rev-vdW-DF2 gives the reaction MoO(OH)Cl2* + H* → MoOCl2* + H2O* on Mo(110) (remark: the saddle is only one stage's, and another may be higher; DFT didn't follow the whole path; further bonds break past the saddle) a length of the breaking Mo-O bond in the transition state of 3.00 Å, a TS O···H distance (bond formation) of 0.98 Å, a ν‡ (magnitude of the imaginary frequency, fixed slab) of 68 cm^-1, a net Bader charge of the adsorbate at the transition state of -1.54 e and a zero-point vibrational energy correction to the forward reaction barrier of 0.10 eV.
rev-vdW-DF2 gives splitting of chemisorbed MoOBr$_2$ into adsorbed MoBr$_2$ and an oxygen adatom on Si-terminated Mo$_5$Si$_3$(110) (remark: the saddle has no imaginary mode on a rigid slab; the barrier may be too low, as DFT didn't follow the whole path) a length of the breaking Mo-O bond in the transition state of 2.79 Å, a net Bader charge of the adsorbate at the transition state of -1.25 e and a zero-point vibrational energy correction to the forward reaction barrier of -0.03 eV.
rev-vdW-DF2 gives the dissociation of adsorbed MoO(OH)Br$_2$ into adsorbed MoOBr$_2$ and OH on Si-terminated hexagonal MoSi$_2$(10$\bar{1}$1) a length of the breaking Mo-O bond in the transition state of 2.95 Å, a ν‡ (magnitude of the imaginary frequency, fixed slab) of 42 cm^-1, a net Bader charge of the adsorbate at the transition state of -2.09 e and a zero-point vibrational energy correction to the forward reaction barrier of -0.02 eV.
rev-vdW-DF2 gives the dissociation of adsorbed MoO(OH)Br$_2$ into adsorbed MoOBr$_2$ and OH on the Si-terminated Mo$_3$Si(110) surface a length of the breaking Mo-O bond in the transition state of 2.96 Å, a ν‡ (magnitude of the imaginary frequency, fixed slab) of 121 cm^-1, a net Bader charge of the adsorbate at the transition state of -2.37 e and a zero-point vibrational energy correction to the forward reaction barrier of -0.03 eV.
rev-vdW-DF2 gives the surface reaction MoO(NH)(OH)Cl(ads) → MoO(NH)Cl(ads) + OH(ads) on Mo/N-terminated β-Mo$_2$N(001) a length of the breaking Mo-O bond in the transition state of 3.13 Å, a ν‡ (magnitude of the imaginary frequency, fixed slab) of 166 cm^-1, a net Bader charge of the adsorbate at the transition state of -1.59 e and a zero-point vibrational energy correction to the forward reaction barrier of -0.04 eV.